First-principles data

Calculations on indium interstitial migration in monoclinic hafnium(IV) oxide (1+ charge state) with HSE06 yield an E_mig within the (1 0 0) plane of 2.13 eV.
Calculations on La migration by the interstitial mechanism in YF3 (Pnma) (orthorhombic, charge +3) with HSE06 (remark: In r2SCAN a form with the displaced host atom further from the guest, or the host further rearranged, lies up to 0.4 eV below the lowest compact form) yield an E_mig within the (1 0 0) plane of 1.88 eV.
With HSE06, we obtain for nitrogen interstitial migration in diamond-cubic germanium (1+ charge state) (remark: The final single points moved r2SCAN's barrier by -0.13 eV, so it depends on the k-points, or on which electronic state a run finds) a barrier to long-range migration in 3D of 0.90 eV.
With r²SCAN, we obtain for Sb migration by the interstitial mechanism in CaF2 (Fm-3m) (fluorite-type, charge +3) (remark: 4 of the search's elastic bands or relaxations gave no result, which could hide a lower path; r2SCAN's barrier changed by -0.60 eV from the smaller supercell to the larger, so it may not be converged in the cell's size) an E_mig for 3D diffusion of 2.00 eV.